First-principles data

1. Cs2TaSI5 in I4mm: r2SCAN+SOC band gap E<sub>g</sub> including spin-orbit coupling (r2SCAN) 0.91 eV
2. orthorhombic ScGaS<sub>3</sub> in Pnma: r2SCAN+SOC band gap E<sub>g</sub> including spin-orbit coupling (r2SCAN) 2.28 eV
3. monoclinic BaSn<sub>2</sub>S<sub>3</sub> in P2<sub>1</sub>/m: r2SCAN+SOC band gap E<sub>g</sub> including spin-orbit coupling (r2SCAN) 1.54 eV
4. orthorhombic AlOCl in Pmmn: r2SCAN+SOC band gap E<sub>g</sub> including spin-orbit coupling (r2SCAN) 6.70 eV